Formula	Space group	Functional	Remark	Net magnetic moment [μB per atom]
CdH₂O₂	Pna2₁	r²SCAN+D3	-	0.00
FeGaK₂O₄	I4̄	r²SCAN+rVV10	-	0.00
LiPd₂V	I4/mmm	r²SCAN	-	0.00
B₂MnRh₅Sc₂	P4/mbm	PBE	-	0.00
Ge₂LaMnRh	I4̄m2	r²SCAN	-	0.00
CdF₃Na	Pna2₁	r²SCAN	-	0.00
P₂Pb₂S₆	P2₁/c	r²SCAN	-	0.00
Cl₁₄Li₃Ti₃	P1	r²SCAN+rVV10	the magnetic order is undecided	0.05
B₂Co₂Th	I4/mmm	PBE	-	0.00
Fe₆Li₄O₁₁	C2	HSE06	-	0.00
InLu₃Se₆	C2/m	r²SCAN+rVV10	-	0.00
AsF₆Rb	R3̄	r²SCAN	-	0.00
Br₆Ga₂ILi	P2₁	r²SCAN+rVV10	-	0.00
BLu₃O₆	Cmc2₁	PBE0	-	0.00
URu2In	Pa-3	PBE	-	0.17
Cs₂KMg₃P₃	P6̄2m	r²SCAN	-	0.00
ZrSe4	Cmmm	HSE06+D3	-	0.00
Hf(SO3)2	P21/c	r²SCAN	-	0.00
Al₃BC₃	P6₃/mmc	r²SCAN	-	0.00
Sr2Bi2O5	P21/m	HSE06	-	0.00
pseudobrookite CoO₅Ti₂	-	r²SCAN+rVV10	-	0.00
Ge₂Hg₃Te₂Zr₂	I4/mmm	r²SCAN	-	0.00
CuMnNaTe₂	P6̄m2	r²SCAN	-	0.00
O₆Os₂Sr	P3̄1m	HSE06	-	0.00